| crystal | symmetry | case | theory | remark | result |
|---|---|---|---|---|---|
| tetragonal GeO$_{2}$ | - | O monovacancy complexed with an As-on-Ge substitution, charge -1, atom: Ge with 5 O at 1.91 to 1.96 Å, 1.8 Å from the defect | HSE06 ΔSCF on r²SCAN geometries | such values missed their lab check | ΔE$_{B}$(Ge 2p) relative to the perfect crystal -1.30 eV |
| beta-Si$_{3}$N$_{4}$ | P6$_{3}$/m, no. 176 | Ge-on-Si substitution complexed with a Ge-on-Si substitution, charge -2, atom: Ge with 3 N at 1.95 to 2.00 Å, part of the defect | HSE06 ΔSCF on r²SCAN geometries | such values missed their lab check | Ge 2p XPS chemical shift vs. Ge on the Si site (q = 0) -2.80 eV |
| monoclinic ZrO$_{2}$ | P2$_{1}$/c, no. 14 | Nb-on-Zr substitution complexed with a Ge-on-Zr substitution, charge -1, atom: Ge with 3 O at 1.94 to 2.03 Å, part of the defect | r²SCAN ΔSCF | such values missed their lab check | Ge 2p XPS chemical shift vs. Ge on the Zr site (q = 0) -2.02 eV; initial-state component of the Ge 2p XPS chemical shift, referenced to germanium substituting for zirconium in the 0 charge state -2.00 eV; core-hole screening contribution to the Ge 2p binding-energy shift with respect to substitutional Ge_Zr with charge 0 -0.02 eV |
| α-GaN | - | Mg-on-Ga substitution complexed with a Ge-on-Ga substitution, charge 0, atom: Ge with 4 N at 1.84 to 1.90 Å, part of the defect | HSE06 ΔSCF on r²SCAN geometries | such values missed their lab check | Ge 2p XPS chemical shift vs. Ge on the Ga site (q = +1) -0.50 eV |